Calculated properties

Compound, Case, Theory, Remark, Optical (vertical) transition level ε_opt(+1→0) with respect to the valence band maximum of amorphous La2O3 [eV], Relaxation energy after the vertical transition from charge +1 to 0 [eV], Optical (vertical) transition level ε_opt(0→+1) with respect to the valence band maximum of amorphous La2O3 [eV], Relaxation energy after the vertical transition from charge 0 to +1 [eV], Mass-weighted structural difference between the equilibrium geometries in charge states +1 and 0 [amu^½ Å]
an O vacancy near the interface of amorphous La2O3 on amorphous HfO2, "2.2 Å into the amorphous HfO2 from interface 2, at a site bonded to 4 Hf", HSE06, one site in one model; a metastable level; this method missed its lab check; includes rebonding, 4.34, 1.12, 2.01, 1.21, 8.7